According to TM, Mg3Ti2Ru (space group P4/mmm) has a formation energy from the elements of -0.13 eV atom⁻¹.